formula	system	theory	remark	infrared band strength per cell, summed over the two in-plane axes [km/mol]
hydroxylated (101) face of α-cristobalite SiO₂ with 4.9 OH nm⁻² present as single silanols	band of the bend of OH bonded to Si (mixed with the Si-O stretch of OH bonded to Si; the 4th highest in wavenumber of 4 such; one mode per cell) at the reacting site after the step O-H* + Si(nPr)(OMe)3 → O-Si(nPr)(OMe)2* + MeOH, A_cell = 1.6 nm²	GGA-PBEsol	not checked against measurements; the product may have lower forms; rough, from few k-points	230